HF2⁻-mediated Sc–O bond scission in the Sc2O3 model cluster Sc(OH)2(H2O)-OSc(OH)2(H2O) in water, 3 further explicit waters, etchant at 1 mol/L, a path on which the metal first binds the new group by ωB97M-V/C-PCM//B3LYP-D4 (remark: this method missed its lab check; includes the metal's uptake of water; the metal may hold too few waters; forms with a further bridge, which can be much lower, were left out) → Gibbs energy change ΔG for forming the prereaction complex from the separated reactants at 25 °C -77.3 kJ mol⁻¹, ΔG of TS1 for Sc-F bond formation at 25 °C with respect to the separate reactants -48.1 kJ mol⁻¹, Gibbs free energy at 25 °C of intermediate Int1 (after the metal binds a new ligand other than water, before bond cleavage) referenced to the infinitely separated reactants -140.3 kJ mol⁻¹, Gibbs energy at 25 °C of the second transition state, where the scandium–fluorine bond forms, referenced to infinitely separated reactants -104.1 kJ mol⁻¹, Gibbs free energy change at 25 °C from the separated reactants to the second intermediate, with the bond intact and a new non-water ligand on the metal center -169.8 kJ mol⁻¹, G_rel of the 3rd TS (2 H transfers, T = 25 °C, separated reactants as reference) -120.1 kJ mol⁻¹